DFT results

Crystal; Space group; Functional; Result
Y6As5F; No. 12; r²SCAN; "F 2p PDOS per atom integrated over occupied states 5.7; occupied F 2p band centre relative to EF -7.08 eV"
CaHf15O31; P1; r²SCAN; r2SCAN band gap without spin-orbit coupling 3.83 eV
La7SbS5; No. 63; r2SCAN+rVV10; "Sb 5p PDOS per atom integrated over occupied states 3.6; occupied Sb 5p band centre relative to EF -2.58 eV; S 3p PDOS per atom integrated over occupied states 4.5; occupied S 3p band centre relative to EF -4.58 eV"
La2Cu4InGa3; No. 115; r²SCAN; "Ga 4p PDOS per atom integrated over occupied states 2.5; occupied Ga 4p band centre relative to EF -2.29 eV"